First-principles data

When Ba2YbBiO6 (space group R-3, #148) is calculated with DFT (r2SCAN), the Ba 5p orbital occupancy per atom is 5.9, the mean energy of the filled barium 5p states measured from the valence band edge is -11.07 eV, the Yb 5d orbital occupancy per atom is 1.4, the mean energy of the filled ytterbium 5d states measured from the valence band edge is -2.82 eV, the Yb 4f orbital occupancy per atom is 13 and the mean energy of the filled ytterbium 4f states measured from the valence band edge is -1.34 eV.